Calculated properties

Crystal	Space group	Method	Shifted branch-point energy relative to the conduction band minimum [eV]
ordered In<sub>0.5</sub>Ga<sub>1.5</sub>O<sub>3</sub>	P-1	derived from HSE06 and from an estimate of the branch point (r²SCAN)	-0.15
Mg7Zn8In5N5S15	Pmc21	derived from HSE06 and from an estimate of the branch point (r²SCAN)	0.51
In2TeO6	P321	derived from HSE06 and from an estimate of the branch point (r²SCAN)	0.47
ordered In<sub>0.5</sub>Al<sub>0.5</sub>N	Pna2<sub>1</sub>	derived from HSE06 and from an estimate of the branch point (r²SCAN)	-0.31
Hg<sub>4</sub>InGa<sub>7</sub>O<sub>16</sub>	C2/m	derived from HSE06 and from an estimate of the branch point (r²SCAN+rVV10)	0.93
Mg<sub>3</sub>Al<sub>2</sub>SnTe<sub>8</sub>	P-4	derived from HSE06 and from an estimate of the branch point (r²SCAN+rVV10)	-0.30
HgGe2O5	C2/c	derived from HSE06 and from an estimate of the branch point (r²SCAN)	0.38